Calculations on LaYCu2Sb4 in P4mm (biaxially strained by +1.2% in the (110) plane) with SevenNet-l3i5 (machine-learned potential) yield an energy relative to the unstrained cell of 1.898 meV/atom and a mean in-plane stress, positive in tension of 1.038 GPa. Calculations on Hf3ZrO8 in Amm2 (+1.6% biaxial strain in the (001) plane) with MACE-MPA-0+D3(BJ) (machine-learned potential) yield an energy relative to the unstrained cell of 10.13 meV/atom and a mean in-plane stress, positive in tension of 8.827 GPa. With PET-OMAD-S (machine-learned potential), we obtain for Co3NiGe4 in R3 (biaxially strained by +1.6% in the (0001) plane) an energy relative to the unstrained cell of 5.461 meV/atom and a mean in-plane stress, positive in tension of 4.428 GPa. With PBE, we obtain for HfWTe8 in P422 (ε_biax = -2.25% in the (001) plane, all other strains zero) (remark: doubtful) an energy relative to the unstrained cell of 9.541 meV/atom. Calculations on coccinite (HgI2) (biaxially strained by +1.2% in the (001) plane) with PET-OMAD-S+D3(BJ) (machine-learned potential) yield an energy relative to the unstrained cell of 0.562 meV/atom and a mean in-plane stress, positive in tension of 0.192 GPa. With PET-MAD-S 1.6 (machine-learned potential), we obtain for Ta2O5 in Pmm2 (-2% biaxial strain in the (001) plane) an energy relative to the unstrained cell of 11.40 meV/atom and a mean in-plane stress, positive in tension of -7.421 GPa. Calculations on Al5GaN6 in P31m (uniaxial [0001] strain of -1.5%) with LDA yield an energy relative to the unstrained cell of 2.497 meV/atom and a uniaxial stress, positive in tension of -5.053 GPa. With PBEsol, we obtain for wurtzite AlSb in P63mc (biaxially strained by +1% in the (11-20) plane) an energy relative to the unstrained cell of 1.912 meV/atom and a mean in-plane stress, positive in tension of 1.069 GPa. Calculations on ScGaAl2O6 in R3 (uniaxial [0001] strain of +1.5%) with MACE-MPA-0 (machine-learned potential) yield an energy relative to the unstrained cell of 1.668 meV/atom and a uniaxial stress, positive in tension of 3.683 GPa. With PBEsol, we obtain for Ca4GeN4 in P21/c (+3% biaxial strain in the (010) plane, other dimensions held) an energy relative to the unstrained cell of 17.23 meV/atom and a mean in-plane stress, positive in tension of 5.653 GPa. Calculations on NaCl-type CdTe (biaxially strained by +0.5% in the (001) plane) with SevenNet-l3i5 (machine-learned potential) yield an energy relative to the unstrained cell of 0.347 meV/atom and a mean in-plane stress, positive in tension of 0.381 GPa. With SevenNet-l3i5 (machine-learned potential), we obtain for Ni4AgCuSn2 in P4/mmm (ε_biax = -3% in the (100) plane, all other strains zero) an energy relative to the unstrained cell of 26.68 meV/atom and a mean in-plane stress, positive in tension of -10.96 GPa. With CHGNet 0.3.0 (machine-learned potential), we obtain for Ba2FeNbO6 in P4/mmm (+3% biaxial strain in the (001) plane) an energy relative to the unstrained cell of 18.92 meV/atom and a mean in-plane stress, positive in tension of 6.923 GPa. With MACE-MPA-0 (machine-learned potential), we obtain for Cu2Mn2AsSb in P4mm (uniaxial [001] strain of -2.4%) (remark: not the ground state) an energy relative to the unstrained cell of 2.486 meV/atom and a uniaxial stress, positive in tension of -2.046 GPa. Calculations on Zn4Te3S in Cm (uniaxial [010] strain of +3%) with CHGNet 0.3.0 (machine-learned potential) yield an energy relative to the unstrained cell of 2.348 meV/atom and a uniaxial stress, positive in tension of 0.928 GPa. Calculations on Ga2AlAs3 in P3m1 (+2.4% biaxial strain in the (0001) plane) with PBEsol yield an energy relative to the unstrained cell of 12.34 meV/atom and a mean in-plane stress, positive in tension of 3.482 GPa. With PET-OMAD-S+D3(BJ) (machine-learned potential), we obtain for wurtzite InSb (biaxially strained by +1.2% in the (11-20) plane) an energy relative to the unstrained cell of 2.105 meV/atom and a mean in-plane stress, positive in tension of 0.881 GPa. With r2SCAN+rVV10, we obtain for W3MoS8 in P-6m2 (uniaxial [1-100] strain of +1%) an energy relative to the unstrained cell of 1.292 meV/atom and a uniaxial stress, positive in tension of 2.280 GPa. With PBEsol, we obtain for Ge2SiN4 in Imma (+3.6% shear deformation between [001] and [100]) an energy relative to the unstrained cell of 9.769 meV/atom and a shear stress of 9.187 GPa. Calculations on Mg2SnGeO6 in R3 (biaxially strained by +1% in the (0001) plane) with MACE-MPA-0 (machine-learned potential) yield an energy relative to the unstrained cell of 2.490 meV/atom and a mean in-plane stress, positive in tension of 3.624 GPa. Calculations on In3GaN4 in P63mc (+2% biaxial strain in the (10-10) plane) with GFN1-xTB (tight binding) yield an energy relative to the unstrained cell of 5.666 meV/atom and a mean in-plane stress, positive in tension of 2.781 GPa. Calculations on MgCdPb2O4 in Pm (+1.8% shear strain between [001] and [010]) with MACE-MPA-0+D3(BJ) (machine-learned potential) yield an energy relative to the unstrained cell of 0.083 meV/atom and a shear stress of 0.080 GPa. With PET-OMat-S (machine-learned potential), we obtain for In4N2PSb in Cm (-1% biaxial strain in the (001) plane) an energy relative to the unstrained cell of 1.306 meV/atom and a mean in-plane stress, positive in tension of -0.912 GPa. With PET-OMat-S (machine-learned potential), we obtain for CsRbSnI6 in F-43m (biaxially strained by +0.75% in the (111) plane) an energy relative to the unstrained cell of 0.271 meV/atom and a mean in-plane stress, positive in tension of 0.107 GPa. With SevenNet-0 (machine-learned potential), we obtain for Cd3HgTe4 in Pm (uniaxial [010] strain of +1.5%) an energy relative to the unstrained cell of 0.675 meV/atom and a uniaxial stress, positive in tension of 0.391 GPa. Calculations on CuPt-ordered InGaSb2 (under uniaxial strain of +2.4% in the [0001] direction, other dimensions fixed) with PBE yield an energy relative to the unstrained cell of 4.550 meV/atom and a uniaxial stress, positive in tension of 1.853 GPa. With EAM (force field), we obtain for FePtCo6 in P4/mmm (+5.4% shear strain between [001] and [100]) an energy relative to the unstrained cell of 10.57 meV/atom and a shear stress of 5.527 GPa. With MACE-MPA-0 (machine-learned potential), we obtain for Sr2ZrRuO6 in I4/m (under uniaxial strain of +2% in the [001] direction, other dimensions fixed) an energy relative to the unstrained cell of 4.740 meV/atom and a uniaxial stress, positive in tension of 5.486 GPa. With GFN1-xTB (tight binding), we obtain for Ga3Al3NAs5 in Pmm2 (biaxially strained by +0.8% in the (001) plane) an energy relative to the unstrained cell of 0.750 meV/atom and a mean in-plane stress, positive in tension of 0.714 GPa. With PBE, we obtain for SiO2 in P6222 (uniaxial [0001] strain of +1%) an energy relative to the unstrained cell of 0.428 meV/atom and a uniaxial stress, positive in tension of 1.010 GPa. Calculations on Li4CoF7 in F-43m (ε_biax = +1.5% in the (001) plane, all other strains zero) with PET-OMat-S (machine-learned potential) yield an energy relative to the unstrained cell of 1.913 meV/atom and a mean in-plane stress, positive in tension of 1.549 GPa. Calculations on Mn3Ni3Sn2 in Pm (+1.2% uniaxial strain along [100]) with MACE-MPA-0 (machine-learned potential) yield an energy relative to the unstrained cell of 0.787 meV/atom and a uniaxial stress, positive in tension of 1.422 GPa.